First-principles data

Within r²SCAN, EuCO3 [Pnma] is found to have a specific heat capacity at constant volume c_V (T = 298 K) of 0.388 J g⁻¹ K⁻¹.